| Compound | Symmetry | System | Method | Result |
|---|---|---|---|---|
| Nb5Ru6Au | Immm | 99Ru Mössbauer spectrum | r2SCAN meta-GGA | average Mössbauer isomer shift (IS) referenced to ruthenium metal -0.09 mm/s |
| BaPd₂F₆ | I4/mmm | - | r2SCAN meta-GGA | mean Bader effective charge Q_B of Ba 1.76 e; mean Bader effective charge Q_B of Pd 1.26 e; mean Bader effective charge Q_B of F -0.71 e |
| Ca₃Pt₂Au | P4/mmm | - | r2SCAN meta-GGA | Pt 5d orbital occupancy per atom 9.5; Pt 5d-band center vs. E_F (occupied states) -2.79 eV; Au 5d orbital occupancy per atom 9.9; Au 5d-band center vs. E_F (occupied states) -4.77 eV |
| BaSnS₃ | Pnma | - | r²SCAN+rVV10 | stiffness matrix element C11 77.9 GPa; stiffness matrix element C12 36.1 GPa; stiffness matrix element C13 44.7 GPa; stiffness matrix element C22 104 GPa; stiffness matrix element C23 35.8 GPa; stiffness matrix element C33 88.6 GPa |
| AsP | P3m1 | - | r²SCAN+rVV10 | absorptive part of the interband relative permittivity at 0.5 eV 0.00; absorptive part of the interband relative permittivity at 0.75 eV 0.00; absorptive part of the interband relative permittivity at 1 eV 0.00; absorptive part of the interband relative permittivity at 1.25 eV 0.00; absorptive part of the interband relative permittivity at 1.5 eV 0.01; absorptive part of the interband relative permittivity at 2 eV 3.3 |
| Pt8CuGa2 | C2/m | - | r2SCAN meta-GGA | bare Drude plasma energy 3.74 eV; lowest unscreened intraband plasma energy over electric-field directions 3.60 eV; localised surface plasmon Q factor (−ε_1/ε_2) for 633 nm light 0.48; solar absorptivity of the opaque material 33 %; visible light transmission (VLT) through a 10 nm film 21 %; width of the photon-energy range with hyperbolic dispersion 0.00 eV |
| LiAgTe | F4̄3m | - | r2SCAN meta-GGA | electron effective mass for density of states calculations 0.088 mₑ; CB effective density of states at room temperature 6.5e+17 cm⁻³; splitting between the lowest and second-lowest conduction bands 3.47 eV; hole effective mass m_h* 0.42 mₑ; valence band DOS mass 1.3 mₑ; valence-band effective DOS at room temperature 3.8e+19 cm⁻³ |
| CaPbMgCl₆ | P3̄1c | - | r²SCAN+rVV10 | electron effective mass for density of states calculations 2.2 mₑ; CB effective density of states at room temperature 8.4e+19 cm⁻³; splitting between the lowest and second-lowest conduction bands 0.00 eV; hole effective mass m_h* 0.94 mₑ; valence band DOS mass 0.89 mₑ; valence-band effective DOS at room temperature 2.1e+19 cm⁻³ |
| LiAgMnCl4 | Imma | - | r²SCAN+U | electron effective mass for density of states calculations 0.42 mₑ; CB effective density of states at room temperature 6.9e+18 cm⁻³; energy separation to the next conduction band of the same spin 0.37 eV; hole effective mass m_h* 3.6 mₑ; valence band DOS mass 3.2 mₑ; valence-band effective DOS at room temperature 1.4e+20 cm⁻³ |
| Ca2Pd3PtGe4 | P-4m2 | - | r2SCAN meta-GGA | Pd 4d orbital occupancy per atom 9.3; Pd 4d-band center vs. E_F (occupied states) -3.73 eV; Pt 5d orbital occupancy per atom 9.0; Pt 5d-band center vs. E_F (occupied states) -3.87 eV; Ge 4s orbital occupancy per atom 1.5; Ge 4s-band center vs. E_F (occupied states) -8.89 eV |
| EuBr₂·H₂O | Pnma | - | r2SCAN meta-GGA | formation energy per atom -1.7 eV per atom |
| KPdCmO₃ | C2/m | - | r2SCAN meta-GGA | electron effective mass for density of states calculations 2.4 mₑ; CB effective density of states at room temperature 9.5e+19 cm⁻³; energy separation to the next conduction band of the same spin 0.13 eV; hole effective mass m_h* 3.3 mₑ; valence band DOS mass 9.7 mₑ; valence-band effective DOS at room temperature 7.6e+20 cm⁻³ |
| Mg₂HfIn | P4/mmm | - | r2SCAN meta-GGA | Fermi-level density of states g(E_F) in the presence of SOC 0.40 per eV per atom |
| Hf₂AuC | P6₃/mmc | - | r2SCAN meta-GGA | orbital-resolved DOS at E_F for Hf 5d (eV⁻¹ per Hf atom) 0.99; orbital-resolved DOS at E_F for Au 5d (eV⁻¹ per Au atom) 0.13; orbital-resolved DOS at E_F for C 2p (eV⁻¹ per C atom) 0.17 |
| AgPF₆ | Fm3̄m | - | r²SCAN with spin–orbit coupling | valence-band spin-splitting energy 0.00 meV; valence-band spin-splitting constant 0.00 eV Å; SOC-induced conduction-band spin splitting 0.00 meV; conduction-band spin-splitting coefficient α 0.00 eV Å |
| CaIn4SnS8 | R3m | 119Sn Mössbauer spectrum | r²SCAN+rVV10 | δ_IS (Sn, rel. to CaSnO₃ or SnO₂) 3.78 mm/s; quadrupolar splitting for Sn 0.35 mm/s; electric field gradient V_zz at Sn -4.27 ×10²¹ V/m²; asymmetry parameter of the electric field gradient at Sn 0.00 |